First-principles data

Task: estimate the r2SCAN+rVV10 result for Au1 P1 Ti1 in P3, no. 143.
Answer: ρ_calc 9.35 g/cm³, energy relative to competing phases 98 meV per atom, cohesive energy 4.88 eV per atom and total density of states (TDOS) at EF 0.43 per eV per atom